When the initial uptake of tricarbonyl(trimethylenemethane)ruthenium after the inhibitor aniline (100 Pa; a layer with a one-molecule gap in each cell wherever it stays) on bare NiSi(010), in the setting Pnma, whose b is the shortest axis versus amorphous SiO2 with 4.1 OH per nm² (precursor at 10 Pa) is calculated with transition-state theory on optB88-vdW//r2SCAN+rVV10 (no better than guessing on published processes) (remark: r2SCAN+rVV10 missed its lab check on sticking probabilities; first steps on ideal surfaces, not a film's selectivity; one patch of a glass that a learned potential made; the limits are for a further step that takes 1 s or no time; the reference surface relaxed to a lower form; the slab has a lower form; this approach missed its lab check on selectivity; uptake on NiSi(010) is rough), the lower bound of log10 of the NiSi(010)-to-SiO2 uptake-rate ratio at 250 °C is -3.2, the lower bound of log10 of the NiSi(010)-to-SiO2 uptake-rate ratio at 350 °C is -4.9, the log10 of the NiSi(010)/SiO2 uptake rate ratio, upper limit, at 250 °C is 0.7 and the log10 of the NiSi(010)/SiO2 uptake rate ratio, upper limit, at 350 °C is 2.5.